Calculated properties

r²SCAN run on Ta2NbVO10 (space group Pm) (remark: doubtful) finished: electron band mass = 2.06 m0